Crystal  Symmetry  Case  observed  Functional  Result
orthorhombic LaRuH₅  Immm  -  -  strained cells' stresses (r²SCAN)  longitudinal modulus used as AMSET input 148 GPa
TlPd2Se3  R-3m  -  -  r²SCAN+rVV10  magnetization M 0.00 Bohr magnetons per atom
α-lead fluoride  Pnma  -  PbF2 (CaF2 type, Fm-3m): band gap = 5.0 eV (approximate); PbF2 (phase not stated): band gap = 5.8 eV (300 K)  hybrid DFT (HSE06)  calculated direct band gap 5.78 eV; calculated E_gap with SO coupling 5.11 eV
tetragonal Y₅Se₄  I4/m  -  -  DFT (PBEsol)  ΔH_f -1.63 eV/atom
hexagonal KCuTe  P6₃/mmc  temperature: 600, doping: 20  -  DFT (r2SCAN)  conductivity effective mass at an electron concentration of 10²⁰ cm⁻³ and 600 K 0.31 m0; n-type Fermi surface complexity factor N_v*K* at 10²⁰ cm⁻³ and 600 K 1.8; maximum n-type power factor along the best axis at 600 K (τ = 10 fs) 51.1 μW/(cm K²); p-type conductivity mass at 600 K and a doping level of 10²⁰ cm⁻³ 0.44 m0; N_v*K* for holes (p = 10²⁰ cm⁻³, T = 600 K) 2.1; (S²σ)_max for hole doping along the highest-PF axis (CRTA, τ = 10 fs, T = 600 K) 30.7 μW/(cm K²)
orthorhombic NiCr₂Se₂S₂  Imma  -  -  DFT (r2SCAN)  maximum local magnetic moment 2.73 Bohr magnetons; net magnetization 0.36 T; spin polarization ratio at the Fermi energy (absolute value) 87 %
orthorhombic K₃NbWO₇  Cmc2₁  -  -  DD-r²SCANH with spin-orbit coupling  E_g^dir − E_g (DD-r2SCANH) 0.02 eV
tetragonal KHCl₂  I4/mcm  -  -  r²SCAN+rVV10  magnetization M 0.00 Bohr magnetons per atom